Calculated properties

[ωB97X-D3(BJ)] gas-phase oxidative addition Ru(Me-amd)2(CO) + Si2H6 → Ru(Me-amd)2(SiH3)2(CO), Me-amd: N,N'-dimethylacetamidinate (remark: a species has a lower, rearranged form; the bond is only partly broken in the product): reaction entropy ΔSr (298 K, 1 bar) = -208.3 J/(mol K), ΣZPE(products) − ΣZPE(reactants) = 19.3 kJ/mol
[HSE06] Zn on Hf's site near the interface of amorphous HfO2 on amorphous InGa3Zn2O8, 5.6 Å into the amorphous HfO2 from interface 2, at a site bonded to 7 O, Fermi level at the VBM of amorphous InGa3Zn2O8, against hcp Zn and hcp Hf (remark: one site in one model; not converged with the cell's size; a hybrid's energy for a metal is a doubtful reference; not checked against measurements): formation energy, charge state +2 = 7.22 eV, formation energy, charge state +1 = 8.51 eV
[r2SCAN+rVV10//rev-vdW-DF2] elementary step CF2O* + * → CF2* + O* on Pt(111) (remark: the same calculation in rev-vdW-DF2 missed its lab check): activation barrier relative to the adsorbed reactant = 1.25 eV, ETS relative to the gas-phase reactant = 0.94 eV
[DD-r2SCAN] gallium arsenide, N_As-H_i pair, net spin 1 μB at charge 0 and 0 μB at charge -1, in a metastable form at charge -1 (remark: one charge would lose its carrier to a band; such values missed their lab check): structural relaxation energy of the q = 0 state from the atomic positions of the q = -1 state = 0.32 eV, HR factor, q = 0, starting at the q = -1 geometry = 20, energy of the effective phonon mode at charge 0, 1D configuration coordinate for the 0/-1 transition = 16 meV, structural relaxation energy of the q = -1 state from the atomic positions of the q = 0 state = 0.25 eV, HR factor, q = -1, starting at the q = 0 geometry = 15, energy of the effective phonon mode at charge -1, 1D configuration coordinate for the 0/-1 transition = 16 meV
[B3LYP-D4/C-PCM] second transition state in the aqueous cleavage of the Si-O bond of Si(OSiH3)2(O⁻)-OSiH3 (a cluster model of SiO2 in an alkali) by HF with H3O⁺, 3 further explicit waters, etchant at 1 mol/L, its parts already together, associative path; at this point: H transfer: Si(central)–O(leaving) bond length = 1.854 Å, unsigned wavenumber of the imaginary mode = 519 cm⁻¹
[binary-encounter-Bethe (BEB) theory on G0W0 levels//ωB97X-D3(BJ)] gaseous MeOCH2CH2OMe, name: 1,2-dimethoxyethane (remark: not checked against measurements): electron energy E_max at peak ionization cross section = 81 eV
[PBE0-D3(BJ)/SMD//B3LYP-D4] aqueous cleavage of the Ge-Ge bond of GeH-Ge at a corner of a ten-atom cage cut from germanium and capped with H, as on a (111) face (a cluster model of germanium) by water, 3 further explicit waters, in pure water, direct path with no adduct (remark: this method missed its lab check; rough, as its top isn't a saddle; ωB97M-V's barriers for Ge and SiGe are far above those from measured etch rates): activation free energy at 25 °C (largest rise from the reactants or any earlier minimum) = 168.7 kJ/mol, per-bond log10 TST rate (rate in s⁻¹) in water alone at T = 25 °C = -16.8
[r2SCAN+rVV10] HfO2 in the polar orthorhombic (Pca2₁) phase with anion-site C (3.12%) and compensating vacancies on 3.12% of the O sites, stress-free, Hf32C2O60 cell (remark: not checked against measurements): direction-averaged optical permittivity = 5.31
[r2SCAN with HSE06 band edges] wurtzite beryllium oxide in No. 186, Ce_Be, in the growth that favours it most, with chemical potentials relative to the elements of -0.45 eV for Ce and -0.13 eV for Be (remark: not checked against measurements): energy of formation for net charge +1 with the electron chemical potential at the VBM = 1.19 eV, energy of formation for net charge 0 with the electron chemical potential at the VBM = 8.52 eV, energy of formation for net charge -1 with the electron chemical potential at the VBM = 17.01 eV, energy of formation for net charge -2 with the electron chemical potential at the VBM = 25.85 eV, energy of formation for net charge -3 with the electron chemical potential at the VBM = 34.86 eV, formation energy ΔEf with the Fermi level at the center of the bandgap = 5.97 eV
[r2SCAN] ZrC in Fm-3m, Ni migration by the vacancy mechanism, on C's site, paired with a vacancy of C: m_Ni, lowest-energy state = 0 μB, ΔV_rel (ground state) = 9.6 Å³, shortest Ni-Zr distance in the lowest-energy state = 2.44 Å
[PBE0-D3(BJ)//ωB97X-D3(BJ)] gas-phase dissociative electron attachment e⁻ + LaH(OiPr)2 → La(OiPr)2 + H⁻ (remark: not checked against measurements): thermochemical threshold Eth(0 K) = 2.05 eV
[r2SCAN] interstitial H near the interface of Al2O3 on Ge(001), 0.3 Å into the Ge from interface 2, the lower (001) face of Ge against Al2O3, bonded to 1 O at charge +1, bonded to 1 O at charge -1 (remark: one site in one model; the H stays a proton, with its electrons on the stack's own atoms; its depth differs with its charge; the same calculation in HSE06 missed its lab check): thermodynamic transition level ε(+1/-1) relative to the Ge valence band maximum = 0.18 eV
[transition-state theory on rev-vdW-DF2//r2SCAN+rVV10] clean InAs(001)-(2×4)β2, reaction AsH3(g) → AsH2* + H* (dissociative adsorption; AsH2 goes to the In atom and H to the As atom) at a threefold atom at the trench's edge and the dimer atom that it bears (bare In and bare As), 2.96 nm² cell (remark: r2SCAN+rVV10 missed its lab check on barriers): log10 of the reaction rate per free site in s⁻¹ from the gas at 1 Torr and 400 °C = -1.7, log10 of the reaction rate per free site in s⁻¹ from the gas at 1 Torr and 550 °C = -0.9, log10 of the reaction rate per free site in s⁻¹ from the gas at 1 Torr and 700 °C = -0.3, log10 k (s⁻¹) for barrier crossing from the adsorbed state, 400 °C = 5.3, log10 k (s⁻¹) for barrier crossing from the adsorbed state, 550 °C = 6.5, log10 k (s⁻¹) for barrier crossing from the adsorbed state, 700 °C = 7.4
[HSE06] β-Ga2O3 in C2/m, Be on Ga's site next to a vacancy of O, charge 0, spin 1/2, on the Ga site with 4 O at a mean 1.84 Å and the O site with 3 Ga at a mean 1.91 Å, about Cs symmetry, nucleus: O with 4 Ga at 1.87 to 2.11 Å, 2.01 Å from the atom with the most spin, mean of 2 alike (remark: this charge is never the stable one): spin-up minus spin-down p occupation in the atom's PAW sphere = 0.022 electrons
[rev-vdW-DF2] the reaction Al(N(CH3)2)3* → Al(N(CH3)2)2* + N(CH3)2* on Al/Sc-terminated Al3Sc(111) precovered with 15.3 Al per nm², 2.03 nm² cell (remark: this method missed its lab check on clean surfaces' barriers; the surface itself rearranges; the layer rearranges into a higher form than its reference, and a lower one may exist): activation barrier relative to the adsorbed reactant = 0.84 eV, ETS relative to the gas-phase reactant = -1.77 eV, transition-state energy relative to that on the clean surface, both referenced to the gas phase = -0.23 eV
[r2SCAN + Landauer transport] Ni substituting for Ru at the Σ9 (221)[1-10] symmetric tilt grain boundary in CsCl-type RuAl, 1.25 solute atoms per nm² (remark: this method missed its lab check on pure metals' clean boundaries; the solute hardly binds there; the solute's site lies off the boundary plane; may not be converged): increase in resistance-area product over the clean boundary = 0.112 fΩ m², area-specific resistance = 0.962 fΩ m², mean reflection coefficient for electrons = 57.0 %, Landauer–Büttiker conductance per unit area = 0.5927 ×10¹⁵ S/m²
[B3LYP-D4/C-PCM] third intermediate in the aqueous cleavage of the Si-Ge bond of SiH2(GeH3)-GeH3 (a cluster model of SiGe) by F⁻ with NH4⁺, 3 further explicit waters, etchant at 1 mol/L, its parts already together, associative path; at this point: with the bond broken and a new group on the center: Si(central)–Ge(leaving) bond length = 4.464 Å
[HSE06] monoclinic HfO2 in P21/c, Ti on Hf's site next to Zr on Hf's site, charge -1, spin 1/2, about C1 symmetry, nucleus: Zr with 7 O at 2.03 to 2.29 Å, part of the defect, 3.85 Å from the atom with the most spin (remark: not checked against measurements): ⁹¹Zr quadrupole coupling constant CQ = -29.2 MHz, asymmetry parameter of the electric-field-gradient (EFG) tensor = 0.09
[r2SCAN ΔSCF] rhombohedral LaAlO3 in R-3c, Hf on Al's site, charge +1, atom: O with 1 Al at 1.85 Å, 1 Hf at 2.02 Å and 4 La at 2.53 to 3.01 Å, 2.0 Å from the defect (remark: such values missed their lab check): O 1s core-electron binding energy shift (ΔCEBE) relative to the pristine lattice = 0.42 eV, initial-state O 1s binding-energy shift with respect to the pristine crystal = 0.52 eV, screening contribution to the O 1s binding-energy shift with respect to the pristine crystal = -0.10 eV
[r2SCAN] Au at the Σ19 (116)[1-10] symmetric tilt grain boundary in bcc Mo, substituting for Mo 1.6 Å from the boundary plane, one solute atom per 0.61 nm² (remark: this method missed its lab check): E_seg relative to a substitutional site in bulk Mo (negative if bound) = -1.36 eV
[r2SCAN] a-InGaZnO (In:Ga:Zn = 3:1:1), O atom (neighbours In at 2.03 Å (which has 6 O), In at 2.05 Å (6 O), In at 2.10 Å (6 O)), defect-free, quenched sample 8 (remark: not checked against measurements; a learned potential made the glass): O 1s XPS binding energy shift (initial-state approximation) referenced to the mean of all O sites in the defect-free film = -0.67 eV
[r2SCAN+rVV10] polar orthorhombic (Pca21) HfO2 with Y on 6.25% of the cation sites and Mo on 3.12% of the cation sites, stress-free, one quasi-random Hf29Y2MoO64 cell: volume per cation site = 33.39 Å³, mean anion polar displacement (fluorite reference) = 0.283 Å
[HSE06] an O vacancy in amorphous In-Sc oxide (In:Sc = 5:1), mean over sites, Fermi level at the conduction band minimum, against ½O2 (remark: a learned potential made the glass; not checked against measurements; at some sites another trap is over 1 eV lower): formation energy of the defect in the 0 charge state = 3.59 eV
[LAK on r2SCAN geometries] amorphous In-Ga-Zn oxide (In:Ga:Zn = 5:1:3), O atom (bonded to 4 In; 3.06 Å from the defect) at an O vacancy holding one H (charge -1; as H on metal; the missing O was bonded to 2 In and 2 Zn; nearest metals In at 1.7 Å, In at 2.0 Å, Zn at 2.3 Å, Zn at 2.9 Å and Ga at 3.6 Å) (remark: such values missed their lab check; a learned potential made the glass; it may ionize in a larger cell; metals trap two of the electrons, and in HSE06 such forms are almost never as stable as charge +1): electric quadrupole coupling constant C_Q of the O-17 nucleus = -2.29 MHz